crystal & system & theory & remark & energy of the saddle point relative to the starting site, without zero-point energy [eV] \\
\hline
outward H diffusion at W(110) & surface coverage of 15.8 H atoms per nm², 9 per supercell, most weakly adsorbed atom going from its most favorable site no deeper than 2.15 Å to its most favorable surface site, the rest left on the surface & RPBE on rescaled rev-vdW-DF2 geometries & not checked against measurements; metastable, as a structure with another adatom moved lies lower; the saddle leads to a state with another adatom moved; not the effective barrier, as the route passes a lower minimum that would trap the atom & 0.08 \\